| Formula | Space group | Case | Functional | Direction-averaged lattice thermal conductivity at room temperature from the phonon BTE with a machine-learning interatomic potential [W/(m·K)] | κL along the highest-κL direction (BTE, MLIP, 300 K) [W/(m·K)] | Smallest principal value of the MLIP-based BTE lattice thermal conductivity tensor at room temperature [W/(m·K)] | Ratio of maximum to minimum directional lattice thermal conductivity at room temperature from the Boltzmann transport equation with a machine learning interatomic potential | Average lattice thermal conductivity without isotope scattering at room temperature from the Boltzmann transport equation with a machine-learned interatomic potential [W/(m·K)] | Average phonon linewidth-to-frequency ratio at room temperature from the Boltzmann transport equation with a machine-learned interatomic potential [%] |
|---|---|---|---|---|---|---|---|---|---|
| monoclinic Mo2Sc2BiLuO12 | P2/c, no. 13 | temperature: 300 | Boltzmann equation in PET-MAD, on a structure that the potential relaxed and DFT didn't | 1.50 | 1.79 | 1.25 | 1.43 | 1.50 | 4.88 |